First-principles data

| crystal | system | theory | remark | result |
|---|---|---|---|---|
| α-cristobalite SiO2(101) with 4.9 single silanols per nm² | reaction O-H* + VOCl3 → O-VCl3(OH)* (addition across a double bond), 1.63 nm² cell | transition-state theory on HSE06-D3(BJ)//r2SCAN+rVV10 | not checked against measurements; a lower path may exist | log10 of the reaction rate per free site in s⁻¹ from the gas at 1 Torr and 100 °C -7.3; log10 of the reaction rate per free site in s⁻¹ from the gas at 1 Torr and 200 °C -5.8; log10 of the reaction rate per free site in s⁻¹ from the gas at 1 Torr and 300 °C -4.8; log10 of the reaction rate per free site in s⁻¹ from the gas at 1 Torr and 400 °C -4.1; common logarithm of the rate constant in s⁻¹ for the adsorbed reactant to cross the barrier at 100 °C -1.7; common logarithm of the rate constant in s⁻¹ for the adsorbed reactant to cross the barrier at 200 °C 1.2 |
| Ge(100)-(2×1):H with one H per dimer atom | etch step (*Ge)2(*GeH)Ge(OH) + HF(g) → (*Ge)(*GeH)GeF(OH) + *GeH (HF breaking the Ge-Ge back bond), simulation cell of 1.28 nm² | transition-state theory on HSE06-D3(BJ)//r2SCAN+rVV10 with a ωB97M-V cluster correction | r2SCAN+rVV10 missed its lab check on barriers | log10 of the reaction rate per free site in s⁻¹ from the gas phase at 1 Torr and 25 °C -20.2; log10 of the reaction rate per free site in s⁻¹ from the gas phase at 1 Torr and 250 °C -10.5; log10 of the reaction rate per free site in s⁻¹ from the gas phase at 1 Torr and 600 °C -5.3; log10 of the rate constant in s⁻¹ for passage from the adsorbed state through the TS at 25 °C -19.4; log10 of the rate constant in s⁻¹ for passage from the adsorbed state through the TS at 250 °C -5.8; log10 of the rate constant in s⁻¹ for passage from the adsorbed state through the TS at 600 °C 1.5 |
| β-Si3N4(0001) with 6.0 NH2 and 6.0 NH per nm² | reaction N-Si(SiCl3)Cl2* + NH2 → N-Si(SiCl3)Cl(NH2)* + Cl (ligand's substitution by a radical; following N-H* + Si2Cl6 → N-Si(SiCl3)Cl2* + HCl; the grafted Si is bonded to one NH of the surface; SiCl3 = trichlorosilyl), 1.50 nm² cell | transition-state theory on RPBE//r2SCAN+rVV10 | not checked against measurements; a barrierless path may exist | log10 of the reaction rate per free site (s⁻¹) from the gas phase at 1 Torr and 100 °C -7.7; log10 of the reaction rate per free site (s⁻¹) from the gas phase at 1 Torr and 200 °C -5.6; log10 of the reaction rate per free site (s⁻¹) from the gas phase at 1 Torr and 300 °C -4.3; log10 of the reaction rate per free site (s⁻¹) from the gas phase at 1 Torr and 400 °C -3.3 |
| Si(100)-(2×1):H with one H per dimer atom | etch step (*Si)2(*SiH)SiI + HI(g) → (*Si)(*SiH)SiI2 + *SiH (HI breaking the Si-Si back bond), simulation cell of 1.18 nm² | transition-state theory on rev-vdW-DF2//r2SCAN+rVV10 | r2SCAN+rVV10 missed its lab check on barriers; a lower path may exist | log10 of the reaction rate per free site in s⁻¹ from the gas phase at 1 Torr and 25 °C -17.6; log10 of the reaction rate per free site in s⁻¹ from the gas phase at 1 Torr and 250 °C -8.8; log10 of the reaction rate per free site in s⁻¹ from the gas phase at 1 Torr and 600 °C -4.1; log10 of the rate constant in s⁻¹ for passage from the adsorbed state through the TS at 25 °C -11.1; log10 of the rate constant in s⁻¹ for passage from the adsorbed state through the TS at 250 °C -1.1 |
| amorphous form of ZrF₄ | ligand transfer F* + SiCl2(CH3)2 → Cl* + SiFCl(CH3)2, which hands Cl to a top Zr atom (originally bonded to 6 F), surface area of 1.39 nm² per cell | transition-state theory on rev-vdW-DF2//r2SCAN+rVV10 | r2SCAN+rVV10 missed its lab check on barriers; one site of one small amorphous model | log10 of the reaction rate per free site (s⁻¹) from the gas at 1 Torr and 150 °C -3.5; log10 of the reaction rate per free site (s⁻¹) from the gas at 1 Torr and 250 °C -2.8; log10 of the reaction rate per free site (s⁻¹) from the gas at 1 Torr and 350 °C -2.3; lg(k/s⁻¹) at 150 °C, reactant already adsorbed 4.6; lg(k/s⁻¹) at 250 °C, reactant already adsorbed 6.1; lg(k/s⁻¹) at 350 °C, reactant already adsorbed 7.1 |
| hydrogen-terminated Si(001)-2×1 surface | reaction GeH3SiH3(g) + H* → SiH3* + GeH4(g) (exchange with a surface group; the molecule's Si atom gives one of its own H atoms to the leaving group, and takes the surface's) at a surface Ge atom next to Si, in-plane supercell area of 2.36 nm² | transition-state theory on HSE06-D3(BJ)//r2SCAN+rVV10 with a CCSD(T) cluster correction | not checked against measurements | log10 of the reaction rate per free site (s⁻¹) from the gas phase at 1 Torr and 400 °C -10.4; log10 of the reaction rate per free site (s⁻¹) from the gas phase at 1 Torr and 600 °C -7.3; log10 of the reaction rate per free site (s⁻¹) from the gas phase at 1 Torr and 800 °C -5.4; log10 of the reaction rate per free site (s⁻¹) from the gas phase at 1 Torr and 1000 °C -4.0; lg(k/s⁻¹) for passage over the barrier from the adsorbed state at 400 °C -3.0; lg(k/s⁻¹) for passage over the barrier from the adsorbed state at 600 °C 0.8 |
| otherwise clean InP(111)A-2×2 | reaction AsH3(g) + Cl* → AsH2* + HCl(g) (exchange with a surface group; the molecule's H atom bonds to the surface group's Cl atom, and the rest of the molecule stays on the surface) at a surface In atom, a neighbouring P bears H, 1.80 nm² cell | transition-state theory on HSE06-D3(BJ)//r2SCAN+rVV10 | not checked against measurements; the barrier may be largely the molecule's release from another site; the products lie above the transition state; the saddle may be that of another motion | log10 of the reaction rate per free site in s⁻¹ from the gas at 1 Torr and 400 °C -0.6; log10 of the reaction rate per free site in s⁻¹ from the gas at 1 Torr and 550 °C 0.1; log10 of the reaction rate per free site in s⁻¹ from the gas at 1 Torr and 700 °C 0.7; common logarithm of the rate constant in s⁻¹ for the adsorbed reactant to cross the barrier at 400 °C 4.8; common logarithm of the rate constant in s⁻¹ for the adsorbed reactant to cross the barrier at 550 °C 6.3; common logarithm of the rate constant in s⁻¹ for the adsorbed reactant to cross the barrier at 700 °C 7.3 |
| fluorinated α-Al₂O₃ (0001) surface with an F coverage of 10.2 nm⁻² | ligand transfer F* + GeCl4 → Cl* + GeFCl3, which hands Cl to a top Al atom (originally bonded to 2 O and 2 F), surface area of 1.37 nm² per cell | transition-state theory on rev-vdW-DF2//r2SCAN+rVV10 | r2SCAN+rVV10 missed its lab check on barriers; the products lie above the transition state; the starting site has a lower form | log10 of the reaction rate per free site (s⁻¹) from the gas at 1 Torr and 150 °C -1.3; log10 of the reaction rate per free site (s⁻¹) from the gas at 1 Torr and 250 °C -0.9; log10 of the reaction rate per free site (s⁻¹) from the gas at 1 Torr and 350 °C -0.6; lg(k/s⁻¹) at 150 °C, reactant already adsorbed 7.3; lg(k/s⁻¹) at 250 °C, reactant already adsorbed 8.2; lg(k/s⁻¹) at 350 °C, reactant already adsorbed 8.9 |